Computed values

At the r2SCAN-D4/SMD//B3LYP-D4 with 12 explicit outer waters level, the aqueous equilibrium [Ge(OH)5]⁻ + C6H6O ⇌ [Ge(C6H5O)(OH)4]⁻ + H2O (ligand, in any protonation state: phenolate) (remark: not checked against measurements, and ωB97M-V/SMD's mean absolute error on binding constants is 2.5 log units) shows a log10 of the equilibrium constant at 25 °C of 0.3.
At the DFT-r2SCAN level, an N vacancy with added H near the interface of Si2N2O on Si(001) (0.2 Å into the Si from interface 1) (remark: one site in one model; shallow levels aren't counted; the defect moves or rebonds away from this site; includes a wider rearrangement of the stack) shows a stable charge across the gap of Si of 0.00 e.
At the PBE0-D3(BJ)//ωB97X-D3(BJ) level, the gas-phase reaction Hf(N(CH3)2)3Cp + cyclo[CH2SiH2CH2SiH2] → Hf(CH2SiH2CH2SiH2(cyclo[CHCHCHCHCH]))(N(CH3)2)3 (second reactant: a molecular model of a carbosilane ring of two Si; surface modeled: a low-k organosilicate) (remark: not checked against measurements; another of the model's groups binds in the highest saddle, which may lie too low) shows an activation enthalpy at 298 K (from separated reactants, singlet path) of 180.6 kJ/mol.
At the DFT-HSE06 level, Pt-substitutional Os in freestanding ML 1T-PtS₂ (remark: a hybrid suits the metal reservoir poorly; not checked against measurements) shows a formation energy when neutral (from hcp Os and fcc Pt) of 1.45 eV.